DFT results

crystal	symmetry	case	theory	remark	activation energy of diffusion at a fixed vacancy concentration [eV]
HfC	Fm-3m	Ni diffusion by exchange with a vacancy, on Hf's site, paired with a vacancy of Hf	PBEsol on r2SCAN geometries	the same calculation in r2SCAN missed its lab check; a lower path may be missing	2.32
ZrC	Fm-3m	Rh diffusion by exchange with a vacancy, on C's site, paired with a vacancy of C	PBEsol on r2SCAN geometries	the same calculation in r2SCAN missed its lab check	2.22
Ni2Si	Pnma	Ru migration by the vacancy mechanism, on Ni's site, paired with a vacancy of Ni, axes b < a < c	optB86b-vdW on r2SCAN geometries	the same calculation in r2SCAN missed its lab check	1.33
TiRu	Pm-3m	Y diffusion by exchange with a vacancy, starting from Y on Ru's site and a vacancy of Ru, whose lowest pair has Y moved to Ti's site	PBEsol on r2SCAN geometries	the same calculation in r2SCAN missed its lab check; a structure wasn't relaxed in its final electronic state; may not be converged with the cell's size; an upper bound	3.43
Ni2Al3	P-3m1	Ru migration by the vacancy mechanism, on Al's site, paired with a vacancy of Al	PBEsol on r2SCAN geometries	the same calculation in r2SCAN missed its lab check	0.99
TiSi2	Cmcm	Be diffusion by exchange with a vacancy, on Si's site, paired with a vacancy of Si, axes a < c < b	PBEsol on r2SCAN geometries	the same calculation in r2SCAN missed its lab check	1.17
WC	P-6m2	Ge diffusion by exchange with a vacancy, on C's site, paired with a vacancy of C	optB86b-vdW on r2SCAN geometries	the same calculation in r2SCAN missed its lab check	3.34
NbN	P-6m2	Pd diffusion by exchange with a vacancy, on N's site, paired with a vacancy of N	RPBE on r2SCAN geometries	the same calculation in r2SCAN missed its lab check; an upper bound	2.27
Mo3Si	Pm-3n	Cr diffusion by exchange with a vacancy, on Mo's site, paired with a vacancy of Mo	PBEsol on r2SCAN geometries	the same calculation in r2SCAN missed its lab check	2.69
WSi2	I4/mmm	Ga migration by the vacancy mechanism, on Si's site, paired with a vacancy of Si	PBEsol on r2SCAN geometries	the same calculation in r2SCAN missed its lab check; may not be converged with the cell's size	0.82
IrSi	Pnma	Mo diffusion by exchange with a vacancy, on Ir's site, paired with a vacancy of Ir, axes b < a < c	RPBE on r2SCAN geometries	the same calculation in r2SCAN missed its lab check; an upper bound	2.46
AlRu	Pm-3m	Pd diffusion by exchange with a vacancy, starting from Pd on Al's site and a vacancy of Al, whose lowest pair has Pd moved to Ru's site	optB86b-vdW on r2SCAN geometries	the same calculation in r2SCAN missed its lab check; a structure wasn't relaxed in its final electronic state; a lower, disordered structure isn't counted; an upper bound; the vacancy wasn't relaxed in its final electronic state	2.76
MoP	P-6m2	In migration by the vacancy mechanism, on Mo's site, paired with a vacancy of Mo	PBEsol on r2SCAN geometries	the same calculation in r2SCAN missed its lab check; a structure wasn't relaxed in its final electronic state; a saddle isn't fully relaxed	3.74
IrO2	P42/mnm	Rh migration by the vacancy mechanism, on Ir's site, paired with a vacancy of Ir	r²SCAN	this method missed its lab check	4.58
NbC	Fm-3m	Os diffusion by exchange with a vacancy, on C's site, paired with a vacancy of C	optB86b-vdW on r2SCAN geometries	the same calculation in r2SCAN missed its lab check	2.31
NbSi2	P6222	W migration by the vacancy mechanism, on Nb's site, paired with a vacancy of Nb	PBEsol on r2SCAN geometries	the same calculation in r2SCAN missed its lab check	5.21